{"compound": "TaV3Co4Ge4", "space_group": "Cm, No. 8", "method": "HSE06", "DOS within ~0.4 eV of EF [states/eV per atom]": 0.308}
{"compound": "Mg2Sc3MnS8", "space_group": "R-3m, No. 166", "system": "at 2 GPa", "method": "PBEsol", "DOS within ~0.4 eV of EF [states/eV per atom]": 0.168, "spin polarization near the Fermi level [%]": 66.34, "maximum atom-resolved spin moment [Bohr magnetons]": 3.571}
{"compound": "ScAg2O4", "space_group": "I4_1/a, No. 88", "system": "+1% biaxial strain parallel to (001)", "method": "PBEsol", "remark": "doubtful: the average over energy may be far from the value at the Fermi level itself, and can even change the other way", "DOS within ~0.4 eV of EF [states/eV per atom]": 0.505}
{"compound": "Sn4Si7C", "space_group": "Pm, No. 6", "method": "optB88-vdW", "DOS within ~0.4 eV of EF [states/eV per atom]": 0.139}
{"compound": "P4Te3", "space_group": "R-3m", "method": "TM", "DOS within ~0.4 eV of EF [states/eV per atom]": 0.248}
{"compound": "Hf5Te6Se2", "space_group": "C2/m, No. 12", "method": "r2SCAN", "DOS within ~0.4 eV of EF [states/eV per atom]": 0.427}
{"compound": "NbWMn4", "space_group": "P-3m1, No. 164", "method": "BLYP", "DOS within ~0.4 eV of EF [states/eV per atom]": 1.485}
{"compound": "PbNb6S16", "space_group": "Amm2, No. 38", "system": "at 4 GPa", "method": "r2SCAN", "DOS within ~0.4 eV of EF [states/eV per atom]": 0.244}
{"compound": "Sr8InN4", "space_group": "R-3m", "method": "BLYP", "remark": "doubtful: the average over energy may be far from the value at the Fermi level itself, and can even change the other way", "DOS within ~0.4 eV of EF [states/eV per atom]": 0.411}
{"compound": "Y4BSeS2", "space_group": "Imma, No. 74", "system": "Imma site ordering, fraction of unlike pairs = 46%", "method": "r2SCAN+SOC", "DOS within ~0.4 eV of EF [states/eV per atom]": 0.277}
{"compound": "Ni5Ag3In4", "space_group": "P3m1, No. 156", "system": "uniaxially strained by +4.5% along [11-20]", "method": "r2SCAN", "DOS within ~0.4 eV of EF [states/eV per atom]": 0.585, "uniaxial stress σ (positive in tension) [GPa]": 2.227}
{"compound": "Cu2CdSiSe4", "space_group": "Ama2", "method": "PBEsol+D3", "DOS within ~0.4 eV of EF [states/eV per atom]": 0.354}
{"compound": "Ti2MnPt2CoAl2", "space_group": "C222, No. 21", "system": "chemically ordered, P-4m2", "method": "PBEsol", "DOS within ~0.4 eV of EF [states/eV per atom]": 0.653, "spin polarization near the Fermi level [%]": -10.60, "maximum atom-resolved spin moment [Bohr magnetons]": 1.017}
{"compound": "Ag12In3Au", "space_group": "Fmm2", "method": "AM05", "remark": "doubtful: the average over energy may be far from the value at the Fermi level itself, and can even change the other way", "DOS within ~0.4 eV of EF [states/eV per atom]": 0.286}
{"compound": "GaB2As3", "space_group": "P63mc", "system": "-0.5% biaxial strain in the (0001) plane", "method": "TM", "DOS within ~0.4 eV of EF [states/eV per atom]": 0.088}
{"compound": "Zr4NiPt3Ge4", "space_group": "Pm, No. 6", "system": "uniaxial strain ∥ [010]: +3%, transverse dimensions constant", "method": "r2SCAN", "DOS within ~0.4 eV of EF [states/eV per atom]": 0.326, "energy difference ΔE with respect to the unstrained lattice [meV per atom]": 11.85, "uniaxial stress σ (positive in tension) [GPa]": 7.517}